{"compound": "CsAlS2", "space_group": "C2/c", "system": "-0.75% uniaxial deformation along [010]", "method": "GW (G₀W₀@HSE06)", "calculated VBM–CBM gap [eV]": 5.7}
{"compound": "Ca2MgAg4Cd3", "space_group": "P-4m2", "method": "HSE06 hybrid DFT", "calculated VBM–CBM gap [eV]": 0.0}
{"compound": "SnGeSSe3", "space_group": "P21/m", "system": "+4.5% equibiaxial strain in (100), other strain components zero", "method": "B1WC", "calculated VBM–CBM gap [eV]": 1.1}
{"compound": "La4AsS3", "space_group": "R-3m", "method": "r2SCAN meta-GGA", "calculated VBM–CBM gap [eV]": 0.0}
{"compound": "MoRu2", "space_group": "C2/m", "method": "r2SCAN meta-GGA", "calculated VBM–CBM gap [eV]": 0.0}
{"compound": "Li5PO", "space_group": "P4/mmm", "method": "HSE06 hybrid DFT", "calculated VBM–CBM gap [eV]": 1.3}
{"compound": "RuGa2Al6", "space_group": "P-62m", "method": "r2SCAN+rVV10", "calculated VBM–CBM gap [eV]": 0.0}
{"compound": "Rb2SiH5F", "space_group": "I4mm", "method": "SCAN", "calculated VBM–CBM gap [eV]": 3.2}
{"compound": "Cu6SbVTe8", "space_group": "P-4m2", "method": "sX-LDA", "calculated VBM–CBM gap [eV]": 0.0}
{"compound": "Cd2Au2AsSb", "space_group": "P3m1", "method": "HSE06 hybrid DFT", "calculated VBM–CBM gap [eV]": 0.0}
{"compound": "Cd2InVAs4", "space_group": "I-4", "system": "(001)-plane biaxial strain: +0.75%", "method": "HSE06 hybrid DFT", "remark": "doubtful: the k-points may have missed a band edge, or a crossing of bands", "calculated VBM–CBM gap [eV]": 0.6}
{"compound": "C2H5N3O3", "space_group": "Cc", "system": "P = 1 GPa", "method": "DFT-LDA", "calculated VBM–CBM gap [eV]": 3.0}
{"compound": "Ta5Nb4", "space_group": "I4/mmm", "method": "r2SCAN meta-GGA", "calculated VBM–CBM gap [eV]": 0.0}
{"compound": "Fe4N3", "space_group": "I4/mmm", "system": "ISPIN = 1", "method": "DFT (PBEsol)", "calculated VBM–CBM gap [eV]": 0.0}
{"compound": "Pt3Pd2In", "space_group": "Fddd", "method": "TASK", "calculated VBM–CBM gap [eV]": 0.0}
{"compound": "NiGeTe2", "space_group": "P4/nmm", "method": "rev-vdW-DF2", "calculated VBM–CBM gap [eV]": 0.0}